Calculated properties

We ran DFT-HSE06 on the (10-10) surface of Ti<sub>2</sub>CuAl<sub>3</sub> (P6<sub>3</sub>/mmc, No. 194) (film thickness 13.3 Å) and found that its magnetization M is 0.35 μ_B/atom.
We ran DFT-PBEsol on Ru<sub>2</sub>Co<sub>2</sub>NiRh (Pmm2, No. 25) and found that its magnetization M is 0.60 μ_B/atom.
We ran HSEsol on the (100) surface of Pu<sub>2</sub>Ni<sub>2</sub>In (P4/mbm, No. 127) (film thickness 10.6 Å) (remark: not the ground state) and found that its magnetization M is 2.10 μ_B/atom.
When the (110) surface of Mn<sub>2</sub>As (F-43m, No. 216) (film thickness 5.8 Å) is calculated with DFT (LDA) (remark: doubtful), the magnetization M is 0.26 μ_B/atom.
We ran DFT-HSE06 on LaMn3Ge2 (P63/mmc) and found that its magnetization M is 1.32 μ_B/atom.
When the (010) surface of FePt3Cu2 (Cmmm) (11.7 Å film) is calculated with DFT-HSE06, the magnetization M is 0.75 μ_B/atom.
When the (100) surface of SrCoRuGe<sub>2</sub> (I-4m2, No. 119) (film thickness 4.1 Å) is calculated with DFT-PBEsol (remark: doubtful: this method may have relaxed the cell to another structure than the given one), the magnetization M is 0.27 μ_B/atom.
When the (110) surface of FeNi<sub>5</sub> (P4/mmm, No. 123) (film thickness 3.5 Å) is calculated with DFT (LDA), the magnetization M is 1.07 μ_B/atom.
We ran HISS on CrFe<sub>2</sub>Pd<sub>8</sub> (C2/m, No. 12) (remark: not the ground state) and found that its magnetization M is 1.08 μ_B/atom.
We ran DFT (LDA) on the (100) surface of MnAgZn (P4/nmm) (6.9 Å film) (remark: doubtful) and found that its magnetization M is 0.31 μ_B/atom.
We ran DFT-PBEsol on Mg3FeO4 (Pm-3m) and found that its magnetization M is 0.49 μ_B/atom.
When the (110) surface of MnCu<sub>3</sub>Al<sub>4</sub> (P4/mmm, No. 123) (film thickness 6.2 Å) is calculated with DFT-HSE06, the magnetization M is 0.45 μ_B/atom.
We ran DFT-HSE06 on RbMn5S8 (C2/m) and found that its magnetization M is 1.43 μ_B/atom.
We ran GAM on the (100) surface of U<sub>2</sub>Pt<sub>2</sub>In (P4<sub>2</sub>/mnm, No. 136) (film thickness 14.8 Å) and found that its magnetization M is 1.01 μ_B/atom.
When FeCoPt<sub>4</sub>Ni<sub>4</sub> (P4mm, No. 99) is calculated with DFT-PBEsol, the magnetization M is 0.84 μ_B/atom.
When the (010) surface of Li<sub>2</sub>NiO<sub>3</sub> (C2/m, No. 12) (film thickness 4.2 Å) is calculated with DFT-PBEsol, the magnetization M is 0.36 μ_B/atom.
When Hf<sub>2</sub>CrRh (P4/mmm, No. 123) is calculated with DFT-HSE06, the magnetization M is 0.27 μ_B/atom.
When CsCoF3 (P63/mmc) is calculated with DFT-HSE06, the magnetization M is 0.60 μ_B/atom.
When the (100) surface of Co<sub>2</sub>Ni<sub>3</sub>Al<sub>2</sub> (C2/m, No. 12) (film thickness 3.7 Å) is calculated with PBEsol+SOC, the magnetization M is 0.54 μ_B/atom.
We ran PBEsol+SOC on CoPd<sub>3</sub>Ni<sub>4</sub> (I4/mmm, No. 139) and found that its magnetization M is 0.70 μ_B/atom.
When CmCl<sub>3</sub> (P6<sub>3</sub>/m, No. 176) is calculated with PBEsol+SOC, the magnetization M is 1.66 μ_B/atom.
When the (100) surface of Rb<sub>2</sub>VCl<sub>3</sub>F (Immm, No. 71) (film thickness 6.3 Å) is calculated with DFT-r2SCAN (remark: not the ground state), the magnetization M is 0.43 μ_B/atom.
We ran DFT-HSE06 on Zr<sub>3</sub>Co<sub>3</sub>Zn<sub>2</sub>Hg (Amm2, No. 38) (remark: doubtful: the cell isn't fully relaxed) and found that its magnetization M is 0.42 μ_B/atom.
We ran rVV10 on ordered AmAs<sub>0.5</sub>P<sub>0.5</sub> (P4/mmm, No. 123) and found that its magnetization M is 3.00 μ_B/atom.
We ran DFT-PBEsol on the (11-20) surface of CoCuSn<sub>2</sub> (P-6m2, No. 187) (film thickness 8.0 Å) and found that its magnetization M is 0.08 μ_B/atom.
When the (11-20) surface of PdNiCu<sub>2</sub> (R-3m, No. 166) (film thickness 6.5 Å) is calculated with DFT-r2SCAN, the magnetization M is 0.19 μ_B/atom.
When the (10-11) surface of D019 Fe<sub>3</sub>Ge (P6<sub>3</sub>/mmc, No. 194) (film thickness 12.0 Å) is calculated with optPBE-vdW, the magnetization M is 1.58 μ_B/atom.
When an isolated sheet of Fe<sub>2</sub>Ga<sub>2</sub>S<sub>5</sub> (P6<sub>3</sub>/mmc, No. 194) (2L) is calculated with DFT (LDA) (remark: not the ground state), the magnetization M is 0.77 μ_B/atom.
When the (10-11) surface of Fe<sub>2</sub>O<sub>3</sub> (R-3c, No. 167) (film thickness 7.8 Å) is calculated with WC, the magnetization M is 0.78 μ_B/atom.
We ran r²SCAN+D3(BJ)-ATM on an isolated sheet of V<sub>2</sub>CdBr<sub>6</sub> (C2/m, No. 12) (1-layer slab) (remark: not the ground state) and found that its magnetization M is 0.67 μ_B/atom.
We ran DFT-PBEsol on the (010) surface of MnFe4Ni (Amm2) (7.1 Å film) and found that its magnetization M is 2.15 μ_B/atom.
We ran DFT-HSE06 on the (11-20) surface of LaCo<sub>2</sub> (P6/mmm, No. 191) (film thickness 5.8 Å) (remark: doubtful: the cells may be in different spin or electronic states, so their differences needn't come from the stated change) and found that its magnetization M is 0.96 μ_B/atom.